Crystal, Case, Theory, Remark, log10 of the uptake rate ratio of Ru(0001) to Ta₂O₅ at 150 °C, log10 of the uptake rate ratio of Ru(0001) to Ta₂O₅ at 250 °C
clean Ru(0001) surface versus an a-Ta₂O₅ surface with 4.7 OH groups per nm², "initial uptake of bis(ethylcyclopentadienyl)ruthenium after the inhibitor trimethoxy(propyl)silane (100 Pa; a full layer wherever it stays), P_prec = 10 Pa", transition-state theory on rev-vdW-DF2//r2SCAN+rVV10 (no better than guessing on published processes), "this method missed its lab check on sticking probabilities; first steps on ideal surfaces, not a film's selectivity; one patch of a glass that a learned potential made; the slab has a lower form; this approach missed its lab check on selectivity; uptake on Ru(0001) is rough; uptake on Ta2O5 is rough", 0.9, 0.2